a collision-limit estimate on ωB97M(2)//PBE0-D3(BJ) predicts that the gas-phase reaction Hf(NMe2)3(Me-amd) → Hf(NMe2)3 + Me-amd (Me-amd: N,N'-dimethylacetamidinato) (remark: not checked against measurements) has a log₁₀ of the upper-bound high-pressure-limit rate coefficient in s⁻¹ at 200 °C of -33.2, a log₁₀ of the upper-bound high-pressure-limit rate coefficient in s⁻¹ at 300 °C of -23.9 and a log₁₀ of the upper-bound high-pressure-limit rate coefficient in s⁻¹ at 400 °C of -17.4.
r2SCAN+rVV10//rev-vdW-DF2 gives the surface step CH2CO* + O* → CHCO* + OH* on the (10-11) face of ruthenium (remark: not checked against measurements) a ΔE of reaction with adsorbates at infinite separation of 0.27 eV.
PBEsol on HSE06 geometries gives interstitial H (charge -1; 4.8 Å into the Al0.25Ga0.75N from the interface at the Ga face (0001) of GaN; nearest its centre are H at 0.0 Å, Al at 1.8 Å and Ga at 1.8 Å) in a stack of Al0.25Ga0.75N/GaN(0001) with the Al0.25Ga0.75N coherently strained to the substrate (remark: atoms' shifts narrowly missed their lab check; one small model of the interface; the alloy is an ordered stand-in) an initial-state Al 2p binding energy shift due to the defect, for a single atom 1.8 Å from the defect centre of -0.52 eV, a defect-induced Ga 2p core-level binding energy shift (initial-state approximation, mean of 2 atoms at 1.8 Å from the defect centre) of -0.69 eV, a defect-induced ΔE_B(N 1s) (initial state, averaged over 2 atoms 2.3 Å from the defect center, lower of 2 distinct values there) of -0.69 eV, a defect-induced ΔE_B(N 1s) (initial state, averaged over 3 atoms 2.3 Å from the defect center, higher of 2 distinct values there) of -0.47 eV, an initial-state N 1s binding energy shift due to the defect, for a single atom 2.4 Å from the defect centre of -0.70 eV and a defect-induced Ga 2p core-level binding energy shift (initial-state approximation, mean of 2 atoms at 2.6 Å from the defect centre) of -0.33 eV.
LAK on r2SCAN geometries predicts that 4H-SiC (P63mc) with Sb on 6.25% of the Si sites (3.0×10²¹ cm⁻³) (periodic array of neutral dopants, site beside 4 C (quasi-cubic), at the undoped r2SCAN lattice, site symmetry 3m, no spin-orbit coupling) (remark: not checked against measurements; another form is close in energy, and other methods may prefer it) has a cell volume times rms matrix element of the dopant potential between conduction states separated by 1.18 Å⁻¹ and lying 0.00 eV from the band edge of 15 eV Å³.
r2SCAN with a full core hole predicts that an O atom (neighbours Ga at 1.87 Å (which has 5 O), In at 2.08 Å (6 O), In at 2.14 Å (5 O); 2.56 Å from the defect) at an O vacancy (charge 0; the missing O was bonded to 3 In and 1 Zn; nearest metals In at 1.7 Å, In at 2.1 Å, Zn at 2.3 Å, In at 2.4 Å and Zn at 3.3 Å) in non-crystalline In–Ga–Zn oxide with [In]:[Ga]:[Zn] = 4:1:1 (remark: such values missed their lab check; a learned potential made the glass; it may ionize in a larger cell) has an O K-edge XANES onset shift (same atom, with defect minus without) of -0.13 eV and a ΔE_centroid (O K-edge XAS, relative to the same atom without the defect) of 0.09 eV.
RPBE predicts that Mg substituting for Co at the Σ11 (113)[1-10] symmetric tilt grain boundary in fluorite CoSi2 (solute coverage of 1.07 nm⁻²) (remark: not checked against measurements) has a segregation energy from the same sort of site in bulk CoSi2 (negative if bound) at the most stable site of -2.22 eV.
scalar-relativistic MP2 gives an isolated Cl⁰–Ba⁰ atom pair (state: lowest found, energy reference: free atoms) (remark: not checked against measurements) an interatomic potential energy U(r) at r = 1.5 Å of 26.22 eV, an interatomic potential energy U(r) at r = 1.6 Å of 17.14 eV, an interatomic potential energy U(r) at r = 1.8 Å of 5.948 eV, an interatomic potential energy U(r) at r = 2 Å of 0.151 eV and an interatomic potential energy U(r) at r = 2.2 Å of -2.760 eV.
hybrid DFT (HSE06) gives N on Ge's site next to a vacancy of Ge in diamond-cubic Ge (Fd-3m) (net spin 0 μB at charge -1 and 1 μB at charge -2) (remark: the spin is unsure; depends on the cell's size; such values missed their lab check) a PL FWHM (0 K, electron capture, initial charge -1) of 0.08 eV and an emission bandwidth at 0 K for hole capture by a center of charge -2 of 0.05 eV.
PBEsol (partly with r2SCAN force constants) + T-matrix and Boltzmann transport predicts that a vacancy on P's site in zinc-blende InP (F-43m) (charge +1, no free-carrier scattering, 1e20 defects/cm³) (remark: the same calculation in r2SCAN missed its lab check on dopants that give free carriers; the defect's scattering is probably a little low; a lower structure may have been missed; this charge state may not be the stable one; rough, as an atom is too loosely held to be harmonic) has an average phonon-defect scattering rate at 0.5 THz of 1.4 ns⁻¹, an average phonon-defect scattering rate at 1 THz of 130 ns⁻¹, an average phonon-defect scattering rate at 1.5 THz of 40 ns⁻¹, an average phonon-defect scattering rate at 2 THz of 69 ns⁻¹ and an average phonon-defect scattering rate at 3 THz of 110 ns⁻¹.
PBEsol ΔSCF on r2SCAN geometries predicts that Sb on Y's site in cubic Y2O3 (Ia-3) (charge -2, on the Y site with 6 O at 2.25 to 2.33 Å, atom: O with 3 Y at 2.12 to 2.22 Å, 3.4 Å from the defect) (remark: such values missed their lab check) has a ΔBE(O 1s) vs. defect-free bulk of -1.25 eV.
r2SCAN+rVV10 predicts that a surface Zn atom (bonded to 3 F and O; 1.4 Å below the surface's top heavy atom; one of 4 alike) of fluorinated wurtzite ZnO(10-10), with 11.9 F per nm² (remark: the surface is metastable, as it has a lower form) has a length of the shortest zinc–fluorine bond of 1.92 Å, a largest bond length d(Zn–F) of 2.08 Å and a Zn–O bond length of 2.01 Å.
r2SCAN+rVV10 gives one N2 molecule in OSG (SiCOH) with one methyl group per three Si atoms (modeled as Si30C10O55H30) (at rest in the deepest energy well of a single cell, centered 2.51 Å from the closest atom of the undisturbed matrix, with a closest contact of 2.62 Å between N and H) (remark: the glass is a bond-switching model; a structure isn't fully relaxed) a q_Bader(molecule) of -0.01 e, a molecular bond length of 1.112 Å, a maximum host-atom displacement of 1.89 Å and a host strain energy of 0.01 eV.
rev-vdW-DF2 on r2SCAN+rVV10 geometries gives Ru single atom on freestanding graphene with a one-hexagon pore whose 6 edge atoms are singly passivated by F (remark: the same calculation in r2SCAN+rVV10 missed its lab check; a lower state that displaces an atom of the sheet isn't counted; a site away from the opening is lower) an E_b at the lowest-energy site, relative to the free atom (positive = bound) of 1.85 eV and a most favourable site energy, adatom on the perfect sheet taken as zero of -0.02 eV.
LAK on r2SCAN geometries predicts that an O atom (neighbours In at 2.03 Å (which has 5 O), In at 2.06 Å (4 O), Zn at 2.06 Å (5 O); 3.49 Å from the defect) at an O vacancy holding one H (charge 0; as H on metal; the missing O was bonded to 1 In and 2 Zn; nearest metals Zn at 1.8 Å, Zn at 2.2 Å, Zn at 2.8 Å, In at 3.0 Å and Zn at 3.3 Å) in amorphous In-Ga-Zn oxide (In:Ga:Zn = 1:1:2) (remark: a learned potential made the glass; it may ionize in a larger cell; this form is never the stable one in HSE06) has a s contribution to the local spin moment in the PAW sphere of 0.008 electrons and a p-electron spin moment of the atom within its PAW sphere of 0.087 electrons.
ωB97M-V//ωB97X-D3(BJ) predicts that the gas-phase dissociative ionization e⁻ + Al(MeCp)Me2 → AlMe2 + MeCp⁺ + 2 e⁻ (remark: not checked against measurements; a ground state's spin is unsure) has a thermochemical threshold at 0 K of 11.47 eV.
r2SCAN+rVV10 gives the band of the bend of SiH bonded to three Ge (mixed with the bend of SiH bonded to two Ge and Si; 2 modes per cell) at the reacting site before the step Si-H* + Hf(NMe2)4 → Si-Hf(NMe2)3* + HNMe2 on Si0.5Ge0.5(100)-(2×1), with one H on each dimer atom (1.2 nm² cell) (remark: one random arrangement of the alloy) a share of the assigned vibration in the band of 76 %.
r2SCAN (VASP) gives osmium on an aluminum site at a coherent twin boundary (CTB) on (111) in Al (aluminum) (Fm-3m, cubic) (remark: this method missed its lab check; the reference site may not be converged) a change in fault energy per 1% of sites, estimated for a dilute random solid solution of 9.7 mJ/m².
r2SCAN-D4//ωB97X-D3(BJ) gives the gas-phase dissociative electron attachment e⁻ + CuCp(C2H4) → Cu(C2H4)⁻ (as loosely held pieces) + Cp (remark: not checked against measurements) a thermochemical threshold at 0 K of 3.09 eV.
HSE06 ΔSCF on r2SCAN+rVV10 geometries gives an O atom (in C2H8HfInO3; bonded to H and Hf; accepting an H bond from O) of the adsorbed product of the step Hf-O-H* + InMe3 → Hf-O-InMe2* + CH4 (earlier: HfCl4 binds at O-H and loses Cl as HCl, then H2O replaces the grafted group's Cl with OH, releasing HCl (three times)) on α-cristobalite SiO2(101) slab with single (Q3) silanols at a coverage of 4.9 nm⁻² (adsorption density 0.61 nm⁻²) (remark: its lab check passed, but had no case like this; the product may have lower forms) an O 1s BE (vs. E_vac of the adsorbate-free surface, one-point calibration to experiment) of 537.66 eV and a ΔBE(O 1s) vs. the substrate peak of -0.29 eV.
RPBE + harmonic transition-state theory on rescaled r2SCAN geometries and vibrations predicts that diffusion of interstitial B in Cu (copper) (Fm-3m, cubic) (remark: the same calculation in r2SCAN missed its lab check on diffusivities; most of the impurity would be trapped at vacancies, so a measured diffusivity would be lower) has a log₁₀ D (D in m²/s) at 100 °C of -17.1, a log₁₀ D (D in m²/s) at 400 °C of -12.0, a log₁₀ D (D in m²/s) at 800 °C of -9.6, a diffusion E_a (local Arrhenius slope, 400 °C) of 0.85 eV and a log10 of the diffusion pre-exponential factor D_0 (m²/s) at 400 °C of -5.6.
r2SCAN with HSE06 band edges predicts that a C interstitial defect in fluorite calcium fluoride (under the most favourable growth conditions for the dopant, Δμ_C = 0 eV relative to the elemental phase) (remark: a lower state may be missing; not checked against measurements) has a formation energy at the VBM for charge state +2 of -0.23 eV, a formation energy at the VBM for charge state +1 of 3.10 eV, a formation energy at the VBM for charge state 0 of 7.71 eV, a formation energy at the VBM for charge state -1 of 14.45 eV, a formation energy at the VBM for charge state -2 of 21.69 eV and a formation energy (E_F = E_g/2) of 7.71 eV.
DFT (r2SCAN) gives decohesion at a (111) layer of tin atoms substituting for silicon in Si (silicon) (Fd-3m, cubic) (Sn coverage 1.95 atoms nm⁻² or 1 per 4 primitive 1×1 cells, no net cell charge, cleavage through a 2.36 Å interlayer gap) a cohesive stress at a rigid separation of 2.2 Å of 2.62 GPa.
transition-state theory on HSE06-D3(BJ)//r2SCAN+rVV10 predicts that the reaction Ru(tmm)(CO)3 → Ru(tmm)(CO)2* + CO (Ru(tmm)(CO)3 = tricarbonyl(trimethylenemethane)ruthenium) at a full inhibitor layer of butyltrihydroxysilane (bound by Si(nBu)(OH)3 + NH2* → SiC4H11O3* + NH3; 3.4 per nm²), less one molecule per cell, on amorphous Si3N4 with 4.3×10¹⁴ cm⁻² NH2 and 4.3×10¹⁴ cm⁻² NH (cell footprint 1.16 nm², gas pressure set to 10 Pa) (remark: not checked against measurements; its edge-sharing tetrahedra may be unusually reactive; one patch of a glass that a learned potential made; the reference layer relaxed to a lower form; the slab has a lower form; with estimated vibrations) has a log10 of the forward rate constant from the adsorbed state (s⁻¹) at 250 °C of -8.6.
RPBE on rescaled r2SCAN geometries predicts that the bound B–vacancy pair, with the vacancy on the Al site, in Ni3Al (trinickel aluminide) (Pm-3m, cubic) (B at a site neighboring 8 Ni) (remark: not checked against measurements; run without spin, though r2SCAN would give the crystal moments) has a vacancy trapping energy of interstitial boron neglecting zero-point energy (positive when trapping is favorable) of 0.25 eV and an energy released when the vacancy captures an interstitial B atom (positive if exothermic, with r²SCAN zero-point correction) of 0.33 eV.
HSE06 on r2SCAN geometries predicts that the recoil ejection of Al from the surface of clean AlN(10-10) surface (PKA: Al with 3 Al–N bonds to the surface, depth from topmost atom: 0.21 Å, direction: outward normal, cell: 0.93 nm², temperature: 0 K) (remark: not checked against measurements) has a neutral Al removal energy at frozen geometry of 11.79 eV.
hybrid DFT (HSE06) gives Ge on Al's site next to interstitial H in alpha-Al2O3 (R-3c) (charge +1, spin 1/2, about C1 symmetry, nucleus: Al with 6 O at 1.83 to 1.99 Å, 3.45 Å from the atom with the most spin) (remark: this charge is never the stable one) a ²⁷Al C_Q of -3.07 MHz, a η_Q of 0.87, an integrated spin magnetization in the atom's Voronoi volume of 0.005 electrons, an atomic s spin population ρ_s (PAW sphere) of 0.001 electrons, an atomic p spin population ρ_p (PAW sphere) of 0.002 electrons and an integrated d spin density inside the atomic PAW sphere of 0.001 electrons.
ωB97M-V//ωB97X-D3(BJ) predicts that the gas-phase unimolecular decomposition of the GaCl2 cation to GaCl + Cl⁺ (remark: not checked against measurements) has a reaction energy for dissociation at 0 K of 6.83 eV.
HSE06-D3(BJ)//r2SCAN+rVV10 gives H2O adsorbed on a full inhibitor layer of bis(dimethylamino)dimethylsilane (bound by SiMe2(NMe2)2 + H* → SiC4H12N* + C2H7N; 2.3 per nm²) on hydroxylated monoclinic ZrO2(-111), with 4.5 bridging OH per nm² (1.33 nm² cell) (remark: r2SCAN+rVV10 missed its lab check on layers' densities and losses) an adsorption energy of the intact molecule, negative when bound of -0.94 eV.
hybrid DFT (HSE06) gives B_i in the Ru(0001)/a-SiO2/Ru(0001) stack with 1.1 excess O per nm² (distance to the outermost electrode plane 1.4 Å, interface 1, sheet density 10.5×10¹³ cm⁻²) (remark: one site in one model; run without spin) a Bader electron transfer from the defect to the electrode of 0.60 and a QTAIM atomic charge of B of 0.88 e.
optB88-vdW//rev-vdW-DF2 gives the Cp-covered Al3Ta(110) surface terminated by Al (lateral cell area: 1.4 nm²) (remark: not checked against measurements) an E_f per adsorbate at 0.7 nm⁻² (average, referenced to CH4(g) and H2(g)) of 4.84 eV, an E_f per adsorbate at 1.4 nm⁻² (average, referenced to CH4(g) and H2(g)) of 4.85 eV, an E_f per adsorbate at 2.2 nm⁻² (average, referenced to CH4(g) and H2(g)) of 4.91 eV, an E_f per adsorbate at 2.9 nm⁻² (average, referenced to CH4(g) and H2(g)) of 5.04 eV, an E_f per adsorbate at 3.6 nm⁻² (average, referenced to CH4(g) and H2(g)) of 5.17 eV and an E_f per adsorbate at 4.3 nm⁻² (average, referenced to CH4(g) and H2(g)) of 5.37 eV.
ωB97M-V//ωB97X-D3(BJ) gives gas-phase bond cleavage in AlCl(NCO)⁻ yielding Al(NCO) + Cl⁻ (remark: not checked against measurements) a reaction energy for dissociation at 0 K of 1.76 eV.
LC-ωPBE-D3(BJ)/SMD//B3LYP-D4 gives the aqueous cleavage of the Al-N bond of [Al(OH)3-NH2]⁻ (a cluster model of AlN in an alkali) by F⁻ (with 3 extra explicit water molecules and 1 M etchant, route where the new group first attaches to the metal) (remark: this method missed its lab check; continuum solvation is poor at so high a charge; includes the metal's uptake of water; the metal may hold too few waters) a Gibbs energy change ΔG for forming the prereaction complex from the separated reactants at 25 °C of -6.6 kJ/mol, a free energy of the Al–F bond-forming transition state TS1 relative to the isolated reactants at 25 °C of 36.3 kJ/mol, a G_rel of the intermediate after coordination of a new non-water ligand to the metal and before bond cleavage (25 °C, reference: separated reactants) of -0.3 kJ/mol, a Gibbs free energy of TS2 (Al–N bond cleavage) relative to the separated reactants at 25 °C of 12.7 kJ/mol and a Gibbs free energy of the product complex relative to the separated reactants at 25 °C of -6.5 kJ/mol.